Computed values

MS2 run on AgYZn4 (space group P6/mmm) finished: electronic density of states near the Fermi level (within about 0.2 eV) = 0.472 states/eV per atom
GGA-PBEsol run on Cd3SnS2Se2 (space group Cmmm) finished: E_form = -0.48 eV per atom
PET-MAD-S 1.6 (machine-learned potential) run on Na2Li2SrP2 (space group R-3m) finished: bulk modulus K = 36 GPa
optPBE-vdW run on VW (space group P4/nmm) finished: volume per atom = 14.8 A^3/atom
LDA run on lead(IV) sulfide (space group I4/mcm), +3.6% axial strain in the [100] direction finished: theoretical E_g = 0.00 eV
PET-MAD-S 1.6 (machine-learned potential) run on Mg2Sn2P3As (space group C2), ε_biax = +0.75% in the (001) plane finished: strain-induced change in total energy = 0.743 meV per atom, average in-plane stress (σ_xx + σ_yy)/2 (tensile > 0) = 0.623 GPa
LDA run on Cu6ZnGa (space group P-6m2) finished: electronic density of states near the Fermi level (within about 0.2 eV) = 0.290 states/eV per atom
GGA-PBEsol run on Sn2AsPS6 (space group R3) finished: directional harmonic mean hole mass ⟨1/m_h*⟩⁻¹ = 0.740 mₑ